Computed values

Crystal	Space group	Case	Theory	Remark	Result
methyl-terminated amorphous SiO2 with residual OH (2.8 Si-CH3 and 1.4 OH per nm²), a model of SiOCH	-	reaction O-H* + Al(iBu)3 → O-Al(iBu)2* + isobutane (Al(iBu)3 = triisobutylaluminium), supercell area of 1.45 nm²	optB88-vdW//r2SCAN+rVV10	r2SCAN+rVV10 missed its lab check on barriers; one patch of a glass that a learned potential made; the slab may have a lower form	transition-state energy (relative to the separated reactants) -1.25 eV
bare Ru(0001)	-	inhibitor layer of benzenethiol (bound by PhSH → C6H5* + S* + ½ H2), 1.57 nm² cell	optB88-vdW//r2SCAN+rVV10	r2SCAN+rVV10 missed its lab check on layers' densities and losses; the first product reacted further; this form may be reached only by further steps	reaction energy per added molecule (from 0 to 0.6 per nm²) -4.43 eV; reaction energy per added molecule (from 0.6 to 1.3 per nm²) -4.04 eV; reaction energy per added molecule (from 1.3 to 1.9 per nm²) -3.81 eV; reaction energy per added molecule (from 1.9 to 2.5 per nm²) -2.34 eV
RhSi (rhodium silicide)	Pnma	freestanding 0.62-nm-diameter nanowire oriented along the [001] direction, longitudinal transport at 300 K, one 14-atom Rh7Si7 unit per period	PBEsol + non-self-consistent spin-orbit coupling on rescaled r2SCAN geometries	not checked against measurements	ballistic conductance 1.07 G₀; ballistic conductance per cross-sectional area 0.279 ×10¹⁵ S/m²; ratio to the bulk's ballistic conductance per area 1.18; ratio to the bulk's conductivity (at the same constant relaxation time) 1.74
free-standing (001) slab of polar orthorhombic (Pca21) ZrO2 with 6 cation layers	-	polar axis along c, 4 H2O adsorbed on each surface and 1 H⁺ transferred from the positive to the negative surface per 27 Å² cell	HSE06 on r2SCAN+rVV10 geometries	not checked against measurements	surface energy (mean of both faces, relative to the crystal and free H2O at 0 K) -0.72 J/m2; energy relative to the bulk monoclinic (P21/c) phase and free H2O at 0 K -138.6 meV per cation; energy of the crystal that it was cut from relative to the bulk monoclinic (P21/c) phase 62.7 meV per cation
a-InGaZnO (In:Ga:Zn = 1:3:2)	-	O atom (bonded to 1 In, 1 Ga and 1 Zn; 3.08 Å from the defect) at an O vacancy holding one H (charge +1; as H on metal; the missing O was bonded to 1 In and 2 Ga; nearest metals Ga at 1.9 Å, Ga at 1.9 Å, In at 2.7 Å, Zn at 3.4 Å and In at 3.5 Å)	LAK on r2SCAN geometries	such values missed their lab check; a learned potential made the glass	quadrupole coupling C_Q of ¹⁷O 4.30 MHz
Mg-Zr co-doped wurtzite GaN with 12.5% Mg and 12.5% Zr on the cation sites	-	stress-free, Ga36Mg6Zr6N48 SQS supercell, one configuration, monodomain	PBEsol	not checked against measurements	piezoelectric constant e33 1.69 C/m²; piezoelectric constant e31 -0.56 C/m²; piezoelectric constant e15 -0.27 C/m²; piezoelectric constant e31,f of a clamped film -1.28 C/m²
ion-pair production in the gas phase (e + TaF5(OH2) → H2O⁺ + TaF5⁻ + e)	-	-	ωB97M-V//ωB97X-D3(BJ)	not checked against measurements	thermochemical threshold energy at 0 K 12.20 eV
*Mo(N(CH3)2)4 → *Mo(CH3NCH2)(N(CH3)2)3 + *H over Si/Mo(110) (Si precoverage 14.3 atoms/nm²)	-	A = 1.75 nm²	harmonic transition-state theory on rev-vdW-DF2	this method missed its lab check on clean surfaces' barriers	log10 of the reaction probability per collision from the gas (300 °C) 0.0
AlHCl on the (111) surface of copper	-	-	rev-vdW-DF2	-	shortest bond from adsorbate Al to surface Cu 2.41 Å; shortest bond from adsorbate H to surface Cu 1.62 Å; Al-Cl bond length within the adsorbate 2.10 Å; Al-H bond length within the adsorbate 1.81 Å
the gas-phase dissociative electron attachment e⁻ + GeH2(iPr) → GeH2⁻ + iPr	-	-	CCSD(T)//ωB97X-D3(BJ)	not checked against measurements	thermochemical threshold energy at 0 K 0.84 eV
the gas-phase reaction Mg(vinyl)2 → Mg(vinyl) + vinyl	-	-	a collision-limit estimate on PBE0-D3(BJ)	not checked against measurements	log10 of an upper bound on the high-pressure rate constant in s⁻¹ (200 °C) -12.8; log10 of an upper bound on the high-pressure rate constant in s⁻¹ (300 °C) -7.4; log10 of an upper bound on the high-pressure rate constant in s⁻¹ (400 °C) -3.6
Ca-Si co-doped wurtzite AlN with 8.33% Ca and 8.33% Si on the cation sites	-	(0001) thin film under -1% biaxial strain, one quasirandom Al40Ca4Si4N48 supercell	r2SCAN+rVV10	-	mean Bader charge of Al 2.50 e; mean Bader charge of Ca 1.41 e; mean Bader charge of Si 3.14 e; mean Bader charge of N -2.46 e
HNMe2 adsorbed on hydroxylated bixbyite Y2O3(111), with 3.1 bridging OH per nm²	-	molecular adsorption, coverage 0.52 nm⁻²	ωB97M-V//r2SCAN+rVV10	not checked against measurements	adsorption energy (negative if bound) -1.11 eV
disordered fcc Cu0.917Mg0.083 alloy	-	-	r2SCAN	-	lattice constant a 3.625 Å; mean Cu-Cu bond length 2.554 Å; mean Cu-Mg bond length 2.613 Å; mean Mg-Mg bond length 2.770 Å
isolated Mo adatom on Ta(110) with 25% Zn in the top layer	-	-	RPBE	not checked against measurements; the added element's arrangement is assumed	hopping diffusion barrier in the easiest direction 1.201 eV; barrier for exchange with a surface atom 0.837 eV
amorphous HfO2 with 6.7 OH per nm²	-	reaction GeH4 → GeH3* + H* (with the H going to the surface's O), 1.19 nm² cell, gas at 10 Pa	transition-state theory on optB88-vdW//r2SCAN+rVV10	r2SCAN+rVV10 missed its lab check on sticking probabilities; a by-product's leaving isn't counted; one patch of a glass that a learned potential made; other bonds change too; the product can fall back, so it assumes a further step that takes 1 s; with estimated vibrations	log10 of the net rate per site in s⁻¹, ignoring competing reactions (150 °C) -18.6; log10 of the net rate per site in s⁻¹, ignoring competing reactions (250 °C) -17.6; log10 of the net rate per site in s⁻¹, ignoring competing reactions (350 °C) -16.9; log10 of the net rate per site in s⁻¹, ignoring competing reactions (450 °C) -16.5